{"formula": "MoBr₂ on Mo(110)", "xc": "rev-vdW-DF2", "d_min(Mo_ads-Mo_surf) [Å]": 2.45, "closest Br(ads)–Mo(surf) contact [Å]": 2.67, "r(Mo–Br) within the adsorbate [Å]": 2.54}